Simulation summary

compound  space group  system  method  remark  result
tetragonal CsK2AsO4  I-42m  uniaxial ε_[110] = +1%, ε⊥ = 0  MACE-MPA-0 (machine-learned potential)  -  energy relative to the unstrained structure 0.294 meV atom⁻¹; uniaxial stress σ (positive in tension) 0.439 GPa
Nb2V3Fe  R-3m  -1.6% biaxial strain in the (0001) plane  SevenNet-0 (machine-learned potential)  -  energy relative to the unstrained structure 4.780 meV atom⁻¹; half-trace of the in-plane stress tensor (compression negative) -3.176 GPa
Cd5Zn2Se7  R3m  +1.5% biaxial strain in the (0001) plane, other dimensions held  SevenNet-0 (machine-learned potential)  -  energy relative to the unstrained structure 4.012 meV atom⁻¹; half-trace of the in-plane stress tensor (compression negative) 1.481 GPa
Hf3NbO8  Cmmm  +2% uniaxial strain along [001], other dimensions held  DFT-PBEsol  -  energy relative to the unstrained structure 5.054 meV atom⁻¹; uniaxial stress σ (positive in tension) 7.706 GPa
trigonal Hg5Se4Te  P3m1  uniaxial ε_[0001] = -1.5%, ε⊥ = 0  BEEF-vdW  -  energy relative to the unstrained structure 1.466 meV atom⁻¹; uniaxial stress σ (positive in tension) -0.939 GPa
orthorhombic Ga5N2P2As  Imm2  uniaxial ε_[010] = +2%, ε⊥ = 0  MACE-MPA-0 (machine-learned potential)  -  energy relative to the unstrained structure 3.153 meV atom⁻¹; uniaxial stress σ (positive in tension) 2.893 GPa
monoclinic Y4Hf2As5P  Cm  ε_[010] = +1.2%, uniaxial  MACE-MPA-0 (machine-learned potential)  -  energy relative to the unstrained structure 1.288 meV atom⁻¹; uniaxial stress σ (positive in tension) 1.529 GPa
tetragonal Ti4TaAl5  P4/mmm  +0.8% isotropic strain within the (001) plane  EAM (force field)  -  energy relative to the unstrained structure 0.763 meV atom⁻¹; half-trace of the in-plane stress tensor (compression negative) 0.858 GPa
rhombohedral Te2Se  R3m  +1.2% isotropic strain within the (0001) plane  rev-vdW-DF2  -  energy relative to the unstrained structure 1.761 meV atom⁻¹; half-trace of the in-plane stress tensor (compression negative) 0.782 GPa
α-NbO2  -  under +3.6% shear between [001] and [110]  DFT-r2SCAN  -  energy relative to the unstrained structure 4.364 meV atom⁻¹; stress in shear 3.308 GPa
Bi2Sb4SeTe8  Cm  +2.4% biaxial strain in the (001) plane  rev-vdW-DF2  -  energy relative to the unstrained structure 7.099 meV atom⁻¹; half-trace of the in-plane stress tensor (compression negative) 1.399 GPa
rhombohedral AuVF6  R-3  ε_[0001] = +1%, uniaxial  DFT-PBEsol  -  energy relative to the unstrained structure 0.030 meV atom⁻¹; uniaxial stress σ (positive in tension) 0.119 GPa
C2N4O4Te3  C2/c  +1.2% uniaxial strain along [010]  r²SCAN+D3(BJ)  -  energy relative to the unstrained structure 0.347 meV atom⁻¹; uniaxial stress σ (positive in tension) 0.556 GPa
Ti5Te4  I4/m  +1.6% biaxial strain in the (100) plane, other dimensions held  PET-OMat-S (machine-learned potential)  -  energy relative to the unstrained structure 4.328 meV atom⁻¹; half-trace of the in-plane stress tensor (compression negative) 1.939 GPa
Y4Au3Zn  P4/mmm  -2% biaxial strain in the (001) plane  PET-OMAD-S (machine-learned potential)  -  energy relative to the unstrained structure 6.396 meV atom⁻¹; half-trace of the in-plane stress tensor (compression negative) -2.289 GPa
triclinic Cs4Tl4Te4SeS  P-1  -0.75% isotropic strain within the (001) plane  DFT-r2SCAN  -  energy relative to the unstrained structure 0.363 meV atom⁻¹; half-trace of the in-plane stress tensor (compression negative) -0.163 GPa
tetragonal In2AlSb3  I4/mmm  ε_[110] = -1.5%, uniaxial  MACE-MPA-0 (machine-learned potential)  -  energy relative to the unstrained structure 2.036 meV atom⁻¹; uniaxial stress σ (positive in tension) -1.646 GPa
dolomite (CaMgC2O6)  -  ε_[11-20] = +0.8%, uniaxial  rev-vdW-DF2  -  energy relative to the unstrained structure 0.200 meV atom⁻¹; uniaxial stress σ (positive in tension) 1.103 GPa
CdZn2O3  P3m1  +0.75% biaxial strain in the (10-10) plane  DFT-PBEsol  -  energy relative to the unstrained structure 0.553 meV atom⁻¹; half-trace of the in-plane stress tensor (compression negative) 1.201 GPa
rhombohedral Al7P2As3Bi2  R3m  +1.6% (0001) biaxial strain, out-of-plane dimension fixed  DFT-r2SCAN  -  energy relative to the unstrained structure 6.022 meV atom⁻¹; half-trace of the in-plane stress tensor (compression negative) 2.428 GPa
TaTiCo6  Pmm2  +2% biaxial strain in the (001) plane  EAM (force field)  -  energy relative to the unstrained structure 7.548 meV atom⁻¹; half-trace of the in-plane stress tensor (compression negative) 4.721 GPa
Cs2Li2RhO4  Immm  +3% biaxial strain in the (001) plane  DFT-r2SCAN  doubtful: two programs disagree under PBEsol  energy relative to the unstrained structure 11.67 meV atom⁻¹
rhombohedral Sc4Se3Te3  R-3m  +0.75% isotropic strain within the (0001) plane  rev-vdW-DF2  -  energy relative to the unstrained structure 0.831 meV atom⁻¹; half-trace of the in-plane stress tensor (compression negative) 0.724 GPa
monoclinic RbSc5Te4Se4  Cm  +3.6% (001) biaxial strain, out-of-plane dimension fixed  DFT-r2SCAN  -  energy relative to the unstrained structure 19.64 meV atom⁻¹; half-trace of the in-plane stress tensor (compression negative) 2.872 GPa
monoclinic ZrSn2S4Se2  C2/m  +1.5% isotropic strain within the (001) plane  rev-vdW-DF2  -  energy relative to the unstrained structure 4.016 meV atom⁻¹; half-trace of the in-plane stress tensor (compression negative) 1.804 GPa
tetragonal BaZnSb2  P4/nmm  +2.4% (001) biaxial strain, out-of-plane dimension fixed  PET-OMAD-S (machine-learned potential)  -  energy relative to the unstrained structure 10.64 meV atom⁻¹; half-trace of the in-plane stress tensor (compression negative) 2.270 GPa
AsTe  Fm-3m  +3.6% shear strain between [001] and [110]  DFT-PBEsol  doubtful: the k-mesh, or the interpolation on it, may be too coarse  energy relative to the unstrained structure 0.402 meV atom⁻¹; stress in shear 0.260 GPa
triclinic Mg3ZnPb2S4Se2  P1  +0.75% isotropic strain within the (001) plane  PET-OMat-S (machine-learned potential)  -  energy relative to the unstrained structure 0.453 meV atom⁻¹; half-trace of the in-plane stress tensor (compression negative) 0.356 GPa
orthorhombic MoPt  Pmma  uniaxial ε_[100] = +1%, ε⊥ = 0  PET-MAD-S 1.6 (machine-learned potential)  -  energy relative to the unstrained structure 2.410 meV atom⁻¹; uniaxial stress σ (positive in tension) 5.061 GPa
tetragonal WFe2Ni  P4/mmm  +1.6% isotropic strain within the (001) plane  DFT (LDA)  doubtful  energy relative to the unstrained structure 6.600 meV atom⁻¹; half-trace of the in-plane stress tensor (compression negative) 5.822 GPa
hexagonal WTe2  P-6m2  -1.5% isotropic strain within the (0001) plane  rev-vdW-DF2  -  energy relative to the unstrained structure 5.607 meV atom⁻¹; half-trace of the in-plane stress tensor (compression negative) -2.318 GPa
HfSi4C4Sn  Cm  +1.5% biaxial strain in the (001) plane  PET-MAD-S 1.6 (machine-learned potential)  -  energy relative to the unstrained structure 5.437 meV atom⁻¹; half-trace of the in-plane stress tensor (compression negative) 4.173 GPa